First-principles data

Task: estimate the DFT (PBEsol) result for YNb$_{2}$Ge$_{2}$ (I4/mmm) (on the lattice of YV2Ge2) (remark: doubtful).
Answer: Drude plasma energy ħω_p along the c axis 3.763 eV

Q: What does DFT (PBEsol) give for Rh2CuAl (P4/mmm)?
A: The Drude plasma energy ħω_p along the c axis is 5.112 eV, the product of resistivity and electron mean free path, averaged over directions is 7.912 10⁻¹⁶ Ω m², the bulk resistivity × MFP, basal plane is 8.397 10⁻¹⁶ Ω m², the ρλ product along [001] is 7.094 10⁻¹⁶ Ω m², the Poisson's ratio (Hill) is 0.321 and the longitudinal acoustic velocity (polycrystalline average) is 5.910 km s⁻¹.

Q: What does DFT (PBEsol) give for NbZrN (P4/nmm) (remark: doubtful)?
A: The Drude plasma energy ħω_p along the c axis is 2.315 eV and the ρλ product along [001] is 36.39 10⁻¹⁶ Ω m².

Q: What does DFT (PBEsol) give for Ba3Ca (P4/mmm)?
A: The Drude plasma energy ħω_p along the c axis is 2.432 eV, the bulk resistivity × MFP, basal plane is 25.99 10⁻¹⁶ Ω m² and the ρλ product along [001] is 23.17 10⁻¹⁶ Ω m².

Q: What does r2SCAN meta-GGA give for HfZr2Ag (P4/mmm) (remark: doubtful)?
A: The Drude plasma energy ħω_p along the c axis is 2.531 eV and the ρλ product along [001] is 30.72 10⁻¹⁶ Ω m².

Task: estimate the r2SCAN meta-GGA result for NbW$_{2}$Pt$_{3}$ (P4/mmm) (remark: doubtful).
Answer: Drude plasma energy ħω_p along the c axis 5.129 eV and ρλ product along [001] 12.00 10⁻¹⁶ Ω m²

Q: What does r2SCAN meta-GGA give for TaTiMoRh (P4mm) (remark: doubtful)?
A: The Drude plasma energy ħω_p along the c axis is 2.545 eV.

Q: What does r2SCAN meta-GGA give for Zr$_{2}$Mo$_{3}$Al (R-3m) (on the lattice of Zr2V3Al) (remark: doubtful)?
A: The Drude plasma energy ħω_p along the c axis is 3.794 eV and the ρλ product along [001] is 18.34 10⁻¹⁶ Ω m².

Task: estimate the DFT (PBEsol) result for ZrHfGe$_{2}$Sb$_{2}$ (P4mm) (remark: doubtful).
Answer: Drude plasma energy ħω_p along the c axis 2.454 eV and ρλ product along [001] 57.10 10⁻¹⁶ Ω m²

Q: What does r2SCAN meta-GGA give for SrZrCu2Zn2 (P-3m1) (on the lattice of SrZrPt2Zn2) (remark: doubtful)?
A: The Drude plasma energy ħω_p along the c axis is 1.853 eV and the ρλ product along [001] is 52.67 10⁻¹⁶ Ω m².

Q: What does DFT (PBEsol) give for Al$_{5}$Si (P-62m) (remark: doubtful)?
A: The Drude plasma energy ħω_p along the c axis is 11.76 eV and the ρλ product along [001] is 5.115 10⁻¹⁶ Ω m².

Q: What does r2SCAN meta-GGA give for W4Pt (R-3m) (on the lattice of V4Pt) (remark: doubtful)?
A: The Drude plasma energy ħω_p along the c axis is 6.810 eV.